Calculated properties

[r2SCAN+rVV10] YF3(010) + 1 YF3 unit, reaction Y(CH3)* + 2 F* → YF2(CH3)(g) at the added Y atom (originally bonded to 6 F), 1.66 nm² supercell (remark: not checked against measurements): etch product desorption energy = 3.43 eV
[HSE06 on r2SCAN geometries] amorphous In-Zn oxide (In:Zn = 5:1), In atom (neighbours O at 2.04, 2.06, 2.09 and 2.28 Å; nearest metal Zn at 3.19 Å; 1.94 Å from the defect) at an O vacancy with one H 2.3 Å away (charge 0; as H on metal; the missing O was bonded to 3 In; the metals nearest to the vacant site are In at 1.9 Å, In at 2.1 Å, In at 2.2 Å, In at 2.9 Å and In at 3.3 Å) (remark: not checked against measurements; a learned potential made the glass; it may ionize in a larger cell; this method's Ga and In couplings were 30 to 70% too small in two measured radicals; the isotropic part lacks core polarization; this form is never the stable one in HSE06): isotropic hyperfine parameter a for In-115 = 1282 MHz, principal ¹¹⁵In hyperfine coupling constant of least magnitude = 1230 MHz, intermediate-magnitude principal value of the ¹¹⁵In hyperfine tensor = 1234 MHz, strongest principal hyperfine coupling to the indium-115 nucleus = 1383 MHz
[LDA on r2SCAN+rVV10 geometries] freestanding (100)-oriented cubic fluorite CeO2 (Fm-3m) film 6 cation layers thick, HF coverage of 1 per 29 Å² on each side (remark: not checked against measurements; sensitive to the arrangement of H): unsigned vacuum potential jump ΔV_vac between opposite faces = 0.00 eV
[r2SCAN molecular dynamics] copper (111) after deposition of 9.1 Cl per nm² onto the bare surface, one impact of a neutral 15 eV Ar atom, incident along the normal, aimed at a point 0.1 Å from the highest atom, which is Cl, on a line that passes 0.11 Å from Cl 1.6 Å above the top and 1.10 Å from Cu 0.4 Å below the top, slab at 0 K (remark: not checked against measurements; the adsorbed layer starts crowded, so much of this may come from its strain's release; one trajectory, not a mean): number of substrate bonds left broken = 0.00
[PBE0-D3(BJ)/SMD//B3LYP-D4] Si-O bond cleavage in Si(OH)3-OH by HF in aqueous solution, explicit solvation by 4 further H2O, 1 mol dm⁻³ etchant, by an associative mechanism (remark: this method missed its lab check; the change with temperature is unreliable): log₁₀(k_TST/s⁻¹) per bond (80 °C, [etchant] = 1 M) = 2.2
[PBE0-D3(BJ)//ωB97X-D3(BJ)] gas-phase dissociative electron attachment e⁻ + P(NH2)(OtBu)2 → P(NH2)(OtBu) + OtBu⁻ (remark: not checked against measurements): 0 K thermochemical limit for the reaction = 2.00 eV
[rev-vdW-DF2//r2SCAN+rVV10] otherwise H-saturated 3C-SiC(001)-2×1 slab, reaction SiH2(g) → SiH2* (addition to dangling bonds; the Si atom bridges the two sites) at the two atoms of one dimer (bare Si and bare Si), 1.52 nm² supercell (remark: not checked against measurements; a structure isn't fully relaxed): reaction energy ΔE, separated reactants → product, at the most favorable site found = -3.57 eV
[binary-encounter-Bethe (BEB) theory on Hartree-Fock orbitals with an ωB97M-V threshold] gaseous GaH(NMe2)2, name: bis(dimethylamido)hydridogallium (remark: this method missed its lab check): maximum total electron-impact ionization cross section = 18.7 Å²
[r2SCAN-D4/SMD//B3LYP-D4] the aqueous oxidation of the Si-Si bond of SiF3-SiH2SiH3 (a cluster model of silicon) by HO2⁻, 3 further explicit waters, etchant at 1 mol/L, multistep oxidation (remark: this method missed its lab check): ΔG of the reactant complex vs. separated reactants (25 °C) = 17.1 kJ mol⁻¹, ΔG of the first intermediate (adduct) vs. separated reactants at 25 °C = -65.0 kJ mol⁻¹, G_rel of TS2 (Si–O forming, 3 × H transfer, 25 °C, zero at isolated reactants) = -18.9 kJ mol⁻¹, Gibbs free energy of the second intermediate (adduct) relative to the separated reactants at 25 °C = -40.3 kJ mol⁻¹, Gibbs energy ΔG of the Si–O bond-breaking transition state TS3 at 25 °C referenced to infinitely separated reactants = -38.5 kJ mol⁻¹, G(INT3, adduct) − G(separated reactants) at 25 °C = -64.3 kJ mol⁻¹
[ωB97M-V/SMD//B3LYP-D4] Ge-O bond breaking by OH⁻(aq) in GeO2 modeled as a Ge(OH)3-OGe(OH)3 cluster, no further explicit waters, etchant at 1 mol/L, associative path (remark: this method missed its lab check; with so few waters the barrier may be far off): ΔG‡ component at 25 °C from the electronic energy in vacuum = 37.6 kJ mol⁻¹, continuum solvation contribution to ΔG‡ at 25 °C = -1.0 kJ mol⁻¹, zero-point energy contribution to the Gibbs free energy of activation at 25 °C = -2.6 kJ mol⁻¹, thermal enthalpy contribution to the Gibbs free energy of activation at 25 °C = -0.9 kJ mol⁻¹, entropic contribution (−TΔS‡) to the Gibbs free energy of activation at 25 °C = 0.3 kJ mol⁻¹
[r2SCAN meta-GGA] a-In–Ga–Zn–O with cation ratio In:Ga:Zn = 1:3:6, In atom (bonded to 5 O at 2.10 to 2.17 Å), defect-free, melt-quenched sample 6 (remark: such values missed their lab check, which had only other elements; a learned potential made the glass): quadrupole coupling constant C_Q of ¹¹⁵In = 150 MHz, η (EFG) = 0.72
[DFT-LDA] layered hexagonal AlN co-doped with 16.7 cat% Ga and 16.7 cat% La, held flat, zero external stress, random alloy modelled by one Al32Ga8La8N48 SQS (remark: not checked against measurements): relative energy with respect to the wurtzite phase = 300.8 meV per formula unit
[rev-vdW-DF2] reaction NiCp(NO)* + H* → Ni(NO)* + CpH* on Al/Ni-terminated NiAl(110) precovered with 10.7 H per nm², supercell area of 0.94 nm² (remark: this method missed its lab check on clean surfaces' barriers; the layer rearranges into a higher form than its reference, and a lower one may exist; the path's real top is probably higher; the barrier may be too low, as DFT didn't follow the whole path; a lower path may have been missed; only an estimate, as no saddle converged): activation energy relative to the separately adsorbed reactants = 2.09 eV
[ωB97M-V/SMD//B3LYP-D4] Hf–N bond breaking by HF(aq) aided by H3O⁺(aq) at an oxidized hafnium nitride surface (cluster model: Hf(OH)3-NHHf(OH)3), reactants plus 3 explicit H2O, preformed etchant complex conc. 1 M, incoming group attaches to the metal first (remark: this method missed its lab check; includes the metal's uptake of water; the metal may hold too few waters; forms with a further bridge, which can be much lower, were left out): ΔE_elec of the reactant complex vs. separated reactants = -315.5 kJ mol⁻¹, relative electronic energy of TS1 (Hf–F bond forming, separated reactants = 0) = -293.8 kJ mol⁻¹, ΔE(TS2, Hf–N cleavage + H transfer) vs. separated reactants = -302.4 kJ mol⁻¹
[PW6B95-D3(BJ)//ωB97X-D3(BJ)] precursor complex in the gas-phase ligand metathesis of ZrHCl3 with AlH3 giving ZrH2Cl2 and AlH2Cl, calculated as a singlet (remark: not checked against measurements): relative enthalpy ΔH at 298 K (isolated reactants taken as zero) = -165.5 kJ mol⁻¹
[optB86b-vdW on r2SCAN geometries] rhodium aluminide (RhAl) (Pm-3m, No. 221), vacancy-mediated cadmium diffusion, substitutional on the Rh site, paired with V_Rh (remark: not checked against measurements; may not be converged with the cell's size): binding energy of the solute–vacancy pair (positive values mean binding) = 0.22 eV
[ωB97M-V/SMD//B3LYP-D4 with no outer waters] [Sn(NO3)(OH)(H2O)] in aqueous solution, roughly pyramidal, with the ion at the apex, singlet, ligand bound by 2 O; ligand, in any protonation state: nitrate: minimum Sn–O(ligand) Wiberg bond order = 0.12, maximum Sn–O_ligand Wiberg bond order = 0.30, Wiberg bond index (WBI) between Sn and the hydroxo ligand = 0.68, Wiberg index of the tin–water bond = 0.31
[HSE06 hybrid DFT] oxygen vacancy near the a-La2O3/a-HfO2 interface, at a depth of 3.2 Å in amorphous HfO2 from interface 1, 4-fold coordinated by Hf (remark: one site in one model; a metastable level; the glass itself may hold the carrier; the defect moves or rebonds away from this site; not converged with the cell's size; a lower structure may be missing; this method missed its lab check; includes rebonding): vertical transition level relative to the a-La2O3 valence band maximum, q = +1 → +2 = 1.85 eV, ΔQ (+2/+1) = 14.9 amu^½ Å
[r2SCAN meta-GGA] indium(III) phosphide (InP) (P63mc, No. 186), wurtzite-type, stretched along [2-1-10] with transverse and shear stresses relaxed to zero: minimum In–P distance at maximum stress among atoms that are neighbors in the unstrained crystal = 2.55 Å, d_max(In–P) at peak stress over pairs that are neighbors at zero strain = 2.80 Å
[r2SCAN meta-GGA] amorphous gallium zinc oxide with an atomic Ga:Zn ratio of 2:1, O atom (bonded to 1 Ga and 2 Zn; 3.04 Å from the defect) at an O vacancy (charge 0; the missing O was bonded to 2 Ga and 1 Zn; nearest metals Zn at 1.6 Å, Ga at 1.7 Å, Ga at 2.4 Å, Ga at 3.1 Å and Ga at 3.2 Å) (remark: not checked against measurements; a learned potential made the glass; with the core hole its sign may differ): O 1s binding energy shift in the initial-state approximation, relative to the O mean in the pristine film = -0.49 eV, change in the atom's initial-state O 1s binding energy on introducing the defect = -0.15 eV
[r2SCAN meta-GGA] AlN (hexagonal, P63mc) with 2.78% Sn occupancy on the Al site (1.3×10²¹ cm⁻³), ordered neutral dopants, r2SCAN lattice parameters of the pristine host, site symmetry 3m (remark: not checked against measurements): average bond length around Sn = 2.147 Å, length of the shortest bond to tin = 2.111 Å, length of the longest bond between tin and its nearest neighbours = 2.253 Å, Sn off-center displacement = 0.06 Å, net magnetic moment per dopant = 1 μB, average distance from the original host atom to its nearest neighbors before substitution = 1.891 Å
[harmonic transition-state theory on r2SCAN+rVV10//rev-vdW-DF2] the reaction HCOOH* → CHOH* + O* on Ru(0001) precovered with 1.3 chd per nm², 1.59 nm² cell, chd: 1,3-cyclohexadiene (remark: the same calculation in rev-vdW-DF2 missed its lab check on clean surfaces' barriers; the search may have missed a lower arrangement of the layer): log10(k_f/s⁻¹) at 200 °C = 5.1, log10(k_f/s⁻¹) at 300 °C = 6.3, log10(k_f/s⁻¹) at 400 °C = 7.2
[ωB97X-D3(BJ)] precursor complex in the gas-phase ligand metathesis of TiH2I2 with AlH3 giving TiH3I and AlH2I, calculated as a singlet: Mayer bond order of the additional H–Al bond between the two reactants = 0.60, q_Hirshfeld (first reactant fragment) = -0.18 e
[ωB97M-V//r2SCAN+rVV10] hydroxylated α-cristobalite SiO2(101) with 4.9 single silanols per nm², reaction O-Co(C5H5)* + iPrOH → O-Co(OiPr)* + CpH (co-reactant's ligand exchange; following O-H* + CoCp2 → O-Co(C5H5)* + CpH; the grafted Co is bonded to one O and one OH of the surface), 1.63 nm² supercell (remark: not checked against measurements; a second program differs on some of this step's energies; the reference surface isn't in its lowest form; the reference surface relaxed to a lower form): reaction energy after desorption of the gaseous product, relative to the separated reactants = 0.51 eV, reaction energy from separated reactants to adsorbed products, before desorption = -0.18 eV, E_des of the gaseous product = 0.69 eV